Calculated properties

We ran AMSET (on r2SCAN's bands) on Rb2Cd2Si2O7 (space group P-31m) and found that its electron mobility in the photodiode is 48.5 cm² V⁻¹ s⁻¹ and its hole drift mobility in the photodiode is 3.5 cm² V⁻¹ s⁻¹. We ran AMSET (on r2SCAN's bands) on ZrGeO4 (space group I41/a) and found that its electron mobility in the photodiode is 32.8 cm² V⁻¹ s⁻¹ and its hole drift mobility in the photodiode is 8.6 cm² V⁻¹ s⁻¹. When Zn2GeS4 (space group I-42m) is calculated with AMSET (on r2SCAN's bands), the electron mobility in the photodiode is 123.1 cm² V⁻¹ s⁻¹ and the hole drift mobility in the photodiode is 11.9 cm² V⁻¹ s⁻¹. When CaB<sub>2</sub>C<sub>2</sub> (space group I4/mcm, No. 140) is calculated with AMSET (on HSE06's bands), the electron mobility in the photodiode is 251.3 cm² V⁻¹ s⁻¹ and the hole drift mobility in the photodiode is 258.9 cm² V⁻¹ s⁻¹. We ran AMSET (on r2SCAN's bands) on beta-HfMo<sub>2</sub>O<sub>8</sub> and found that its electron mobility in the photodiode is 10.0 cm² V⁻¹ s⁻¹ and its hole drift mobility in the photodiode is 3.6 cm² V⁻¹ s⁻¹. When Mg<sub>5</sub>CdS<sub>6</sub> (space group C2/m, No. 12) is calculated with AMSET (on r2SCAN's bands), the electron mobility in the photodiode is 68.4 cm² V⁻¹ s⁻¹ and the hole drift mobility in the photodiode is 27.2 cm² V⁻¹ s⁻¹. We ran AMSET (on r2SCAN's bands) on TlTeI<sub>3</sub> (space group P2<sub>1</sub>/c, No. 14) (wavelength: 355, thickness: 2000, diameter: 50, bias: 3, gap: HSE06, bands: semilocal) and found that its electron mobility in the photodiode is 5.3 cm² V⁻¹ s⁻¹ and its hole drift mobility in the photodiode is 2.8 cm² V⁻¹ s⁻¹. When Ba<sub>2</sub>Pd(AsO<sub>4</sub>)<sub>2</sub> (space group C2/m, No. 12) is calculated with AMSET (on r2SCAN's bands), the electron mobility in the photodiode is 1.7 cm² V⁻¹ s⁻¹ and the hole drift mobility in the photodiode is 0.6 cm² V⁻¹ s⁻¹. We ran AMSET (on r2SCAN's bands) on AlCl3 (space group C2/m) and found that its electron mobility in the photodiode is 13.9 cm² V⁻¹ s⁻¹ and its hole drift mobility in the photodiode is 6.1 cm² V⁻¹ s⁻¹. We ran AMSET (on HSE06's bands) on AgCdGaTe<sub>3</sub> (space group Cc, No. 9) (wavelength: 980, thickness: 1000, diameter: 20, bias: 1, gap: HSE06, bands: hse06) and found that its electron mobility in the photodiode is 979.1 cm² V⁻¹ s⁻¹ and its hole drift mobility in the photodiode is 144.4 cm² V⁻¹ s⁻¹. When stannite Cu<sub>2</sub>ZnSiTe<sub>4</sub> (space group I-42m, No. 121) is calculated with AMSET (on r2SCAN's bands), the electron mobility in the photodiode is 597.1 cm² V⁻¹ s⁻¹ and the hole drift mobility in the photodiode is 290.7 cm² V⁻¹ s⁻¹. We ran AMSET (on r2SCAN's bands) on HfTeO<sub>5</sub> (space group C2/c, No. 15) and found that its electron mobility in the photodiode is 50.9 cm² V⁻¹ s⁻¹ and its hole drift mobility in the photodiode is 8.1 cm² V⁻¹ s⁻¹. When chalcopyrite ZnSiP<sub>2</sub> is calculated with AMSET (on r2SCAN's bands), the electron mobility in the photodiode is 544.1 cm² V⁻¹ s⁻¹ and the hole drift mobility in the photodiode is 355.7 cm² V⁻¹ s⁻¹. When Ag2TeO3 (space group P21/c) (wavelength: 355, thickness: 2000, diameter: 50, bias: 3, gap: HSE06, bands: semilocal, electron mobility: 40) is calculated with a device simulation on DFT inputs (remark: with an input set by hand), the electron mobility in the photodiode is 40.0 cm² V⁻¹ s⁻¹. We ran AMSET (on HSE06's bands) on InGeSe (space group R-3m, No. 166) and found that its electron mobility in the photodiode is 2138.6 cm² V⁻¹ s⁻¹ and its hole drift mobility in the photodiode is 317.1 cm² V⁻¹ s⁻¹. When Sr<sub>2</sub>Ca(BO<sub>3</sub>)<sub>2</sub> (space group C2/m, No. 12) is calculated with AMSET (on r2SCAN's bands), the electron mobility in the photodiode is 17.5 cm² V⁻¹ s⁻¹ and the hole drift mobility in the photodiode is 3.4 cm² V⁻¹ s⁻¹. We ran AMSET (on HSE06's bands) on CaBi2Se4 (space group R-3m) and found that its electron mobility in the photodiode is 124.6 cm² V⁻¹ s⁻¹ and its hole drift mobility in the photodiode is 39.7 cm² V⁻¹ s⁻¹. When orthorhombic InS (space group Pnnm) is calculated with AMSET (on r2SCAN's bands), the electron mobility in the photodiode is 117.4 cm² V⁻¹ s⁻¹ and the hole drift mobility in the photodiode is 70.8 cm² V⁻¹ s⁻¹. We ran AMSET (on r2SCAN's bands) on Ge4SiS6 (space group Cc) and found that its electron mobility in the photodiode is 10.8 cm² V⁻¹ s⁻¹ and its hole drift mobility in the photodiode is 7.3 cm² V⁻¹ s⁻¹. We ran AMSET (on HSE06's bands) on Ba<sub>6</sub>BiP<sub>3</sub> (space group Pmn2<sub>1</sub>, No. 31) (wavelength: 355, thickness: 2000, diameter: 50, bias: 3, gap: HSE06, bands: hse06) and found that its electron mobility in the photodiode is 60.2 cm² V⁻¹ s⁻¹ and its hole drift mobility in the photodiode is 0.6 cm² V⁻¹ s⁻¹. When smirnite (Bi<sub>2</sub>O<sub>2</sub>(TeO<sub>3</sub>)) is calculated with AMSET (on r2SCAN's bands), the electron mobility in the photodiode is 6.5 cm² V⁻¹ s⁻¹ and the hole drift mobility in the photodiode is 2.6 cm² V⁻¹ s⁻¹. When K<sub>4</sub>Bi<sub>2</sub>O<sub>5</sub> (space group P-1, No. 2) is calculated with AMSET (on r2SCAN's bands), the electron mobility in the photodiode is 2.2 cm² V⁻¹ s⁻¹ and the hole drift mobility in the photodiode is 0.3 cm² V⁻¹ s⁻¹. We ran AMSET (on r2SCAN's bands) on calcite-type InBO3 (space group R-3c) and found that its electron mobility in the photodiode is 43.9 cm² V⁻¹ s⁻¹ and its hole drift mobility in the photodiode is 4.5 cm² V⁻¹ s⁻¹. When SnSe<sub>2</sub> (space group Fdd2, No. 43) is calculated with AMSET (on r2SCAN's bands), the electron mobility in the photodiode is 70.2 cm² V⁻¹ s⁻¹ and the hole drift mobility in the photodiode is 0.4 cm² V⁻¹ s⁻¹.